Calculated properties

1. amorphous InGaZnO4 (cooled at 3 K/ps), In atom (bonded to 5 O at 2.07 to 2.27 Å), defect-free, quenched sample 1: r2SCAN with semicore states (remark: such values missed their lab check, which had only other elements; a learned potential made the glass) ¹¹⁵In quadrupolar coupling constant C_Q 114 MHz